{"formula": "rutile tin(IV) oxide", "case": "interstitial vanadium diffusion, path: the lowest for long-range travel along one line, charge +3", "xc": "r2SCAN", "remark": "the supercell may bias an open shell's anisotropy; not checked against measurements", "lowest principal value of the saddle's elastic dipole less the ground state's orientation average (positive if it expands the crystal) [eV]": 2.6, "middle principal value of the saddle's elastic dipole less the ground state's orientation average (positive if it expands the crystal) [eV]": 3.4, "highest principal value of the saddle's elastic dipole less the ground state's orientation average (positive if it expands the crystal) [eV]": 3.4}